DFT results

1. CsKTa2S6 [P1]: HSE06 calculated bandgap energy 2.0 eV
2. ZnN2H4Te [P21]: HSE06 calculated bandgap energy 3.4 eV
3. Al2CaP2 [R-3m]: HSE06 calculated bandgap energy 0.8 eV
4. BeTiO3 [Cmcm]: HSE06 calculated bandgap energy 3.9 eV
5. N3ScTi2 [P63/mmc]: r2SCAN calculated bandgap energy 0.0 eV
6. silver metavanadate (AgVO3) [R3c]: HSE06 calculated bandgap energy 2.8 eV
7. Ba2HfO6Po [R-3]: DD-r2SCANH with spin-orbit coupling calculated bandgap energy 3.5 eV
8. Ca(OH)Br [C2/m]: HSE06 calculated bandgap energy 6.0 eV
9. BaFO2Sc [P4/mmm]: HSE06+D3 calculated bandgap energy 4.9 eV
10. ClCuHgS [Pmma]: r2SCAN+rVV10 calculated bandgap energy 1.0 eV [observed: ClCuHgS (orthorhombic): band gap = 1.52 eV (298 K)]
11. CdKO6Sb3 [R3]: GW (G₀W₀@r2SCAN) calculated bandgap energy 3.0 eV
12. ClHgI [Pmm2]: HSE06+D3 calculated bandgap energy 1.9 eV